KMgCl3 [Pm-3m] by the Bethe-Salpeter equation (on r2SCAN's bands, from G0W0's gap) => calculated photon energy of the first bright exciton (counted from G0W0's gap) 7.50 eV
Cs2H6TeO6Cl2 [P21/c] by the Bethe-Salpeter equation (on r2SCAN's bands, from G0W0's gap) => calculated photon energy of the first bright exciton (counted from G0W0's gap) 5.82 eV